B₃N₄Sb [P4̄3m]
functional: HSE06
calculated bandgap energy: 0.00 eV

B₆La [Pm3̄m], -0.8% biaxial strain in the (001) plane
functional: PBEsol
phonon contribution to the basal-plane electrical resistivity at 300 K: 6.443 micro-ohm cm
c-axis electron-phonon resistivity at 300 K: 6.445 micro-ohm cm
electron-phonon coupling parameter: 0.204
conduction-electron mean free path at 300 K: 25.83 nm
measured: unstrained B6La (Pm-3m): resistivity 15 μΩ cm (300 K), electron–phonon coupling constant 0.33 (by McMillan's formula, from superconducting transition temperature)

AgIn₂Ti [P3m1]
functional: MACE-MPA-0 (machine-learned potential)
E_f: 0.10 eV atom⁻¹

Mg₃PbSe₄ [Pm3̄m]
functional: LDA
average DOS within approximately ±0.4 eV of the Fermi level: 0.058 states/eV per atom
arithmetic mean of the Voigt and Reuss shear moduli: 37.98 GPa
Young's modulus (Voigt–Reuss–Hill average): 95.14 GPa
highest Γ-point phonon frequency of the simulation cell: 171.8 cm-1
ΔH_mix relative to PbSe (Fm3̄m) and MgSe (Fm3̄m): 110.5 meV atom⁻¹
νH: 0.253